DFT results

DFT-PBEsol run on Bi₂SSe₂, sheet (remark: doubtful) finished: CBM depth below vacuum = 5.4 eV
HISS run on SrSnS2 (P21/m), (100) surface, 4.2 Å film finished: CBM depth below vacuum = 2.1 eV
DFT-HSE06 run on ThK₄O₄(010) surface (C2/m, No. 12), 5.6 Å film finished: CBM depth below vacuum = 1.4 eV
TM run on Sn₂TiS₆, sheet finished: CBM depth below vacuum = 6.1 eV
MVS run on ordered Ga₀.₅Al₀.₅Sb(100) surface (Pca2₁, No. 29), 15.0 Å film finished: CBM depth below vacuum = 4.2 eV
r2SCAN+rVV10 run on Ni₂La₂O₅(101) surface (P4₂/m, No. 84), 8.3 Å film finished: CBM depth below vacuum = 3.5 eV
r2SCAN+D3(BJ) run on Sb₂AsS₂ (C2/m, No. 12), sheet, 1 layer finished: CBM depth below vacuum = 3.4 eV
DFT-PBEsol run on Ti₃Ca₂O₈(110) surface (C2/m, No. 12), 5.2 Å film finished: CBM depth below vacuum = 3.7 eV